Calculated properties

Formula & Symmetry & System & Functional & max. long-lived d moment (PM state) [Bohr magnetons] & Maximum short-time (τ = 0) d-shell moment [Bohr magnetons] & Quasiparticle mass renormalization \\
\hline
barium vanadium trisulfide & Pm$\bar{3}$m & P = 6 GPa & PBEsol+DMFT & 0.376 & 1.830 & 1.327 \\